According to r2SCAN, the 193Ir Mössbauer spectrum of Y$_2$RhIr (P4/mmm) has an isomer shift against Ir metal (Ir) of 1.54 mm/s, a quadrupole splitting (Ir) of -0.17 mm/s, a field gradient Vzz (Ir) of -1.10 ×10²¹ V/m² and a field gradient's asymmetry (Ir) of 0.00.